Computed values

formula & system & method & remark & EB(Ru 3d5/2) (adsorbate-free surface E_vac = 0, calibrated to one experimental line) [eV] \\
\hline
Al₂O₃ (amorphous, 7.2 surface OH per nm²) & Ru atom (in a molecule with no bond to the surface; bonded to 10 C) of intact adsorbed (benzene)(1,3-cyclohexadiene)ruthenium, θ = 0.90 nm⁻² & r2SCAN ΔSCF on r2SCAN+rVV10 geometries & its lab check passed, but had no case like this; one small patch, and a learned potential made the glass; the surface is metastable, as it has a lower form; its calibration, in a metal, may not carry over; less sure for a transition metal in a compound & 284.83 \\